## Br3 Ge1 Rb1 (Pm-3m), in the RbSnBr3 lattice
DFT-LDA results
B0: 12 GPa

## ordered In0.5Ga1.5O3 (R32)
MACE-MPA-0 (machine-learned potential) results
energy relative to the R3 ordering: 1.096 meV/atom

## Cd1 In2 Se4 (I-4), in the ZnIn2Se4 lattice
DFT (PBEsol) results
calculated bandgap: 0.75 eV
measured: unstrained Cd1 In2 Se4 (β, I-4): band gap = 1.3 eV (indirect, absorption edge)

## Ag1 Au1 Ga2 O4 (P-6m2)
DFT (PBEsol) results
mean atomic volume: 11.9 Å³ per atom

## Co3 Fe5 (Cmmm), (001) biaxial strain, ε = +0.75%
DFT (PBE) results
length of lattice vector a: 2.852 Å
b-axis lattice constant: 4.066 Å
unit-cell parameter c: 15.97 Å
calculated density: 8.179 g/cm3
average nearest-neighbour interatomic distance: 2.447 Å
minimum distance from Fe to its nearest neighbors: 2.445 Å

## In1 Se1, two-dimensional crystal, +2.4% in-plane biaxial strain
vdW-DF-C09 results
E_vac − E_VBM: 5.92 eV

## As1 In2 N1 (R3m), +1% equibiaxial strain in (11-20), other strain components zero
DFT (PBE) results
DOS near EF (about ±0.2 eV): 0.210 states/eV per atom
total energy per atom referenced to zero strain: 2.074 meV/atom
average in-plane stress (tensile positive): 1.528 GPa

## Ge1 S6 Si1 Zr1 (P2)
DFT-LDA results
remark: doubtful: it includes the strain energy of another functional's geometry
formation energy: -0.55 eV per atom